Calculated properties

Compound  Case  Functional  Remark  Result
(0001)-oriented beta-Si₃N₄ with surface concentrations of 6.0 NH₂/nm2 and 6.0 NH/nm2  reaction N-SiH2(SiH3)* + NH3 → N-SiH2(NH2)* + SiH4 (co-reactant's ligand exchange; following N-H* + Si3H8 → N-SiH2(SiH3)* + SiH4; the grafted Si is bonded to one NH of the surface), slab area 1.50 nm² per cell  r2SCAN+rVV10  -  theoretical HOMO–LUMO gap of the thin slab after reaction (including surface states, any gaseous by-product removed) 3.88 eV
Ge(110), with one H on each top Ge atom  etch step (*Ge)GeH3 → *GeH + GeH2(g) (GeH2 leaving; once the site has reacted with 2 H2), 1.36 nm² cell  HSE06-D3(BJ)//r2SCAN+rVV10  its k-points omit Γ, so the gap may be too wide; may include the relief of strain in an etched pit  theoretical HOMO–LUMO gap of the thin slab after the step (including surface states, any gaseous product removed) 2.52 eV; vacuum-aligned highest occupied level of the product slab, free of gaseous products -5.24 eV; lowest unoccupied energy level of the slab relative to vacuum after the reaction step and removal of any gaseous product -2.72 eV
H-Si(111) surface with each top Si atom singly terminated  etch step (*Si)GeH2(OH) + HF(g) + H2O(g) → *SiH + GeH2F(OH)(g) + H2O(g) (HF breaking the last Ge-Si back bond, with H2O as the proton's relay), supercell cross-section 1.15 nm²  HSE06-D3(BJ)//r2SCAN+rVV10  its k-points omit Γ, so the gap may be too wide; the reference surface relaxed to a lower form  theoretical HOMO–LUMO gap of the thin slab before the step, including surface states 1.86 eV; pre-reaction highest occupied energy level of the slab with respect to vacuum -5.56 eV; slab LUMO energy vs. vacuum before the reaction step -3.71 eV; theoretical HOMO–LUMO gap of the thin slab after the step (including surface states, any gaseous product removed) 1.85 eV; vacuum-aligned highest occupied level of the product slab, free of gaseous products -5.27 eV; lowest unoccupied energy level of the slab relative to vacuum after the reaction step and removal of any gaseous product -3.42 eV
bare amorphous Al2O3  etch step CHF3(g) → CF2 (near the surface, with no covalent bond to it) + F (on 1 Al) + H (on 1 O) (CHF3 breaking its C-F bond), 1.11 nm² cell  HSE06-D3(BJ)//r2SCAN+rVV10  one patch of a glass that a learned potential made; other bonds change too  theoretical band gap of the thin slab at the transition state, including surface states 5.46 eV